Simulation summary

Q: What does r2SCAN+DMFT at 600 K with a fixed double counting give for Nb12CrGa5C6 (P-62m) (double counting: fixed, bands: r2scan, kelvin: 600)?
A: The magnetic-ion character at the poorer band edge in DMFT, set to 0 if gapless or if a wide band determines the gap is 0.00 %.

Q: What does r2SCAN+DMFT at 600 K with a fixed double counting give for Ti$_{3}$TaFe$_{2}$Ru$_{6}$Ge$_{4}$ (No. 166) (double counting: fixed, bands: r2scan, kelvin: 600)?
A: The magnetic-ion character at the poorer band edge in DMFT, set to 0 if gapless or if a wide band determines the gap is 0.00 %.

Q: What does r2SCAN+DMFT at 600 K give for SrCoN (No. 57) (double counting: following, bands: r2scan, kelvin: 600)?
A: The magnetic-ion character at the poorer band edge in DMFT, set to 0 if gapless or if a wide band determines the gap is 0.00 %.

Task: estimate the PBEsol+DMFT at 600 K with a fixed double counting result for Ti$_{2}$(CN$_{2}$)$_{3}$ (No. 167) (double counting: fixed, bands: pbesol, kelvin: 600).
Answer: magnetic-ion character at the poorer band edge in DMFT, set to 0 if gapless or if a wide band determines the gap 0.00 %

Q: What does r2SCAN+DMFT at 600 K with a fixed double counting give for LaFeGa2Al4 (P4/mmm) (double counting: fixed, bands: r2scan, kelvin: 600)?
A: The magnetic-ion character at the poorer band edge in DMFT, set to 0 if gapless or if a wide band determines the gap is 0.00 %.

Q: What does PBEsol+DMFT at 600 K with a fixed double counting give for CrOs$_{2}$Rh$_{2}$ (No. 166) (double counting: fixed, bands: pbesol, kelvin: 600)?
A: The magnetic-ion character at the poorer band edge in DMFT, set to 0 if gapless or if a wide band determines the gap is 0.00 %.

Q: What does PBEsol+DMFT at 600 K with a fixed double counting give for LaNi$_{2}$Pt$_{3}$ (No. 191) (double counting: fixed, kelvin: 600)?
A: The magnetic-ion character at the poorer band edge in DMFT, set to 0 if gapless or if a wide band determines the gap is 0.00 %.

Task: estimate the r2SCAN+DMFT at 600 K result for Sr$_{2}$GaCrPO$_{3}$ (No. 129) (double counting: following, bands: r2scan, kelvin: 600).
Answer: magnetic-ion character at the poorer band edge in DMFT, set to 0 if gapless or if a wide band determines the gap 0.00 %

Task: estimate the r2SCAN+DMFT at 600 K result for CrTi$_{2}$N$_{3}$ (No. 71) (double counting: following, bands: r2scan, kelvin: 600).
Answer: magnetic-ion character at the poorer band edge in DMFT, set to 0 if gapless or if a wide band determines the gap 0.00 %

Task: estimate the PBEsol+DMFT at 600 K with a fixed double counting result for Fe$_{7}$Al$_{8}$ (No. 123) (double counting: fixed, bands: pbesol, kelvin: 600).
Answer: magnetic-ion character at the poorer band edge in DMFT, set to 0 if gapless or if a wide band determines the gap 0.00 %

Task: estimate the PBEsol+DMFT at 600 K with a fixed double counting result for TmFePt6 (P4/mmm) (double counting: fixed, bands: pbesol, kelvin: 600) (remark: 4f levels left out; 4f moments left out).
Answer: magnetic-ion character at the poorer band edge in DMFT, set to 0 if gapless or if a wide band determines the gap 0.00 % and mean long-time local moment on iron in dynamical mean-field theory 3.00 μ_B

Q: What does PBEsol+DMFT at 600 K with a fixed double counting give for LuZrMnB6 (P6mm)?
A: The magnetic-ion character at the poorer band edge in DMFT, set to 0 if gapless or if a wide band determines the gap is 0.00 % and the mean long-time local moment on manganese in dynamical mean-field theory is 2.00 μ_B.

Q: What does r2SCAN+DMFT at 600 K with a fixed double counting give for Nb$_{12}$CrMn$_{3}$ (No. 202) (double counting: fixed, bands: r2scan, kelvin: 600)?
A: The magnetic-ion character at the poorer band edge in DMFT, set to 0 if gapless or if a wide band determines the gap is 0.00 %.

Q: What does PBEsol+DMFT at 600 K with U = 8.1 eV give for calcite-type VBO$_{3}$ (No. 167) (u: 8.1, double counting: following, bands: pbesol, kelvin: 600)?
A: The magnetic-ion character at the poorer band edge in DMFT, set to 0 if gapless or if a wide band determines the gap is 89 %.

Task: estimate the PBEsol+DMFT at 600 K with a fixed double counting result for Ni$_{2}$FeSe$_{3}$ (No. 59) (double counting: fixed, kelvin: 600).
Answer: magnetic-ion character at the poorer band edge in DMFT, set to 0 if gapless or if a wide band determines the gap 0.00 %

Task: estimate the r2SCAN+DMFT at 600 K with a fixed double counting result for Zr$_{12}$Ti$_{3}$CrRu$_{8}$O$_{4}$ (No. 166) (double counting: fixed, bands: r2scan, kelvin: 600).
Answer: magnetic-ion character at the poorer band edge in DMFT, set to 0 if gapless or if a wide band determines the gap 0.00 %

Task: estimate the PBEsol+DMFT at 600 K with a fixed double counting result for TmScCr4Si4 (P4/mmm) (double counting: fixed, bands: pbesol, kelvin: 600) (remark: 4f levels left out).
Answer: magnetic-ion character at the poorer band edge in DMFT, set to 0 if gapless or if a wide band determines the gap 0.00 %

Task: estimate the PBEsol+DMFT at 600 K with a fixed double counting result for La$_{6}$Co$_{5}$GeC$_{5}$ (No. 47) (double counting: fixed, bands: pbesol, kelvin: 600).
Answer: magnetic-ion character at the poorer band edge in DMFT, set to 0 if gapless or if a wide band determines the gap 0.00 %

Q: What does PBEsol+DMFT at 600 K with a fixed double counting give for LuRu (No. 221) (double counting: fixed, kelvin: 600)?
A: The magnetic-ion character at the poorer band edge in DMFT, set to 0 if gapless or if a wide band determines the gap is 0.00 %.

Task: estimate the r2SCAN+DMFT at 600 K result for K$_{2}$Nb$_{5}$O$_{9}$ (No. 123) (double counting: following, bands: r2scan, kelvin: 600).
Answer: magnetic-ion character at the poorer band edge in DMFT, set to 0 if gapless or if a wide band determines the gap 0.00 %

Task: estimate the r2SCAN+DMFT at 600 K with a fixed double counting result for Mn$_{2}$MoSi (No. 225) (double counting: fixed, bands: r2scan, kelvin: 600).
Answer: magnetic-ion character at the poorer band edge in DMFT, set to 0 if gapless or if a wide band determines the gap 0.00 %

Q: What does PBEsol+DMFT at 600 K with a fixed double counting give for Nb$_{2}$VTeSe$_{8}$ (No. 11) (double counting: fixed, bands: pbesol, kelvin: 600)?
A: The magnetic-ion character at the poorer band edge in DMFT, set to 0 if gapless or if a wide band determines the gap is 0.00 %.

Task: estimate the PBEsol+DMFT at 600 K with a fixed double counting result for Cu$_{3}$NiAl$_{4}$Se$_{8}$ (No. 81) (double counting: fixed, bands: pbesol, kelvin: 600).
Answer: magnetic-ion character at the poorer band edge in DMFT, set to 0 if gapless or if a wide band determines the gap 4 %

Task: estimate the PBEsol+DMFT at 600 K with a fixed double counting result for Ni$_{2}$Cu$_{3}$Au$_{4}$ (No. 139) (double counting: fixed, bands: pbesol, kelvin: 600).
Answer: magnetic-ion character at the poorer band edge in DMFT, set to 0 if gapless or if a wide band determines the gap 0.00 %